DFT results

Q: What does GGA-PBEsol give for neutral interstitial xenon in monoclinic La₆P₃As₂Bi in #12 (36-atom cell, chemical potentials of the pure elements)?
A: The E_form is 4.52 eV.

Q: What does r²SCAN give for the (11-20) surface of rhombohedral Sc₂SbTe in #166 (film thickness 6.2 Å)?
A: The ⟨dNN⟩ is 2.864 angstrom, the separation of the film's two opposite outermost atomic planes is 4.491 angstrom and the minimum nearest-neighbour distance is 2.777 angstrom.

Q: What does PET-OMAD-S (machine-learned potential) give for Pb substituting for As in MgPd7Sb2As2 in C2/m (1 in 8)?
A: The substitution energy E_sub is 0.72 eV.

Q: What does AM05 give for a tin substitutional on phosphorus (site 3 of 5) in monoclinic In₄Al₄P₇As in #3 (substitution level 1/14)?
A: The computed HOMO-LUMO energy gap ΔEHL is 0.000 eV.